DFT results

ZrI4 adsorbed on the clean Cu(111) surface, coverage 1.14 per nm², intact by vdW-DF2 => shortest Zr_ads–Cu_surf bond distance 2.57 Å